Calculated properties

Within LDA, the neutral B interstitial ($\mathrm{B_{i}}$) in TaTi$_2$C$_2$Si [P$\bar{3}$m1, no. 164] (48-atom supercell, referenced to the pure elements) (remark: doubtful: it includes the strain energy of another functional's geometry) is found to have a ΔE$_f$ of 0.8 eV.

Within PBEsol, a (101) slab of MgTi$_2$Ir$_2$ [P4/mbm, no. 127] (10.9 Å thick film) is found to have a γ$_{surf}$ of 2.2 J m-2.

Within r2SCAN, a Te-on-Ge substitution ($\mathrm{Te_{Ge}}$) in cubic In$_2$Ge$_2$O$_7$ (site fraction 1/8) is found to have a substitutional energy of 3.8 eV.

A (110) slab of CoGaGe [F$\bar{4}$3m, no. 216] (9.8 Å thick film) was studied in HSE06 (remark: doubtful: it includes the strain energy of another functional's geometry), where its γ$_{surf}$ equals 1.3 J m-2.

An Al-on-Ga substitution ($\mathrm{Al_{Ga}}$) (site 1 of 2) in Ti$_8$Ga$_4$CN$_3$ [P$\bar{3}$m1, no. 164] (dopant: Al, 25%) was studied in LDA, where its mean density of states in a window of roughly ±0.4 eV centred on E$_F$ equals 0.430 states/eV per atom.

Within HISS, AgZnGa [I4mm, no. 107] is found to have a mean density of states in a window of roughly ±0.4 eV centred on E$_F$ of 0.202 states/eV per atom.

Within PBEsol, the (101) surface of Hf4ZrFe5 [P4/mmm] (9.1 Å film) is found to have a theoretical bandgap energy of 0.0 eV.

The (010) surface of MgCdS2 [Cm] (4.1 Å film) was studied in HSE06, where its theoretical E$_g$ (direct) equals 3.838 eV.

Within MACE-MPA-0 (machine-learned potential), Pd3Pt3Ge8 [P2/m] is found to have a polycrystalline transverse sound velocity of 1.462 km/s and a Θ$_D$ (elastic) of 188.7 K.

A (10$\bar{1}$0) slab of LaScPt$_2$Ge$_2$ [P$\bar{3}$m1, no. 164] (15.1 Å thick film) was studied in r2SCAN, where its γ$_{surf}$ equals 1.7 J m-2.

A Cd-on-Zn substitution ($\mathrm{Cd_{Zn}}$) in Hf$_4$ZnGaN$_2$ [P$\bar{6}$m2, no. 187] (site fraction 1/4) was studied in HSE06, where its substitutional energy equals 0.2 eV.

Within r2SCAN, neutral Rh on the Zn site ($\mathrm{Rh_{Zn}}$) in LaRh$_2$Zn$_3$ [P6/mmm, no. 191] (36-atom supercell) is found to have an average outward relaxation of the first-neighbor shell around the defect of 0.028 Å and a displacement d$_{max}$ of the most displaced host atom of 0.116 Å.

ordered Ti$_2$Pt$_2$Al$_{0.5}$In$_{0.5}$Sb [I$\bar{4}$, no. 82] was studied in BLYP (remark: doubtful: it includes the strain energy of another functional's geometry), where its ΔE$_f$ equals -0.8 eV per atom.

Within PBEsol, Sr2SnS3 [C2/c] is found to have a minimum nearest-neighbour distance of 2.642 Å.

Within SevenNet-0 (machine-learned potential), a (10$\bar{1}$0) slab of Sc$_3$NiAu$_2$ [P$\bar{3}$m1, no. 164] (8.0 Å thick film) is found to have a γ$_{surf}$ of 0.9 J m-2.

Within r2SCAN, TaNb5Ru6 [Immm] is found to have a mean density of states in a window of roughly ±0.4 eV centred on E$_F$ of 0.665 states/eV per atom.

A neutral bromine antisite on the arsenic site in AsBr2IZn3 [Pm, monoclinic] (28-atom supercell, elemental reference states) was studied in LDA, where its ΔE$_f$ equals 0.7 eV.

Within HSE06, a neutral O vacancy ($\mathrm{V_{O}}$) (site 1 of 4) in ordered AlTa$_{0.5}$Nb$_{0.5}$O$_4$ [C2, no. 5] (24-atom supercell) is found to have a theoretical maximum gap around the Fermi energy of 2.432 eV and a theoretical E$_{gap}$ (HOMO-LUMO) of 1.921 eV.

A Bi-on-Sb substitution ($\mathrm{Bi_{Sb}}$) in Sc$_4$SbTe$_3$ [Cmmm, no. 65] (site fraction 1/4) was studied in LDA, where its mean density of states in a window of roughly ±0.4 eV centred on E$_F$ equals 0.722 states/eV per atom.

Cu3GeO4 [Pmn21] was studied in HSE06, where its largest on-site spin moment equals 0.597 μB.

Within r2SCAN, a (100) slab of KCeSe$_4$ [P4/nbm, no. 125] (6.3 Å thick film) (remark: doubtful: it includes the strain energy of another functional's geometry) is found to have a γ$_{surf}$ of 0.5 J m-2.

A (100) slab of Sr$_2$CuGe$_2$O$_7$ [P$\bar{4}$2$_1$m, no. 113] (8.3 Å thick film) was studied in r2SCAN+D3(BJ), where its total magnetic moment per atom equals 0.1 μB/atom.

Within PBEsol, ordered Sr$_{0.5}$Ca$_{1.5}$SnO$_4$ [Amm2, no. 38] is found to have a ΔE$_f$ of -2.5 eV per atom.

Within TM, a Mn-on-Ru substitution ($\mathrm{Mn_{Ru}}$) in RuAgO$_4$ [C2/c, no. 15] (site fraction 1/4) is found to have a mean density of states in a window of roughly ±0.4 eV centred on E$_F$ of 0.422 states/eV per atom.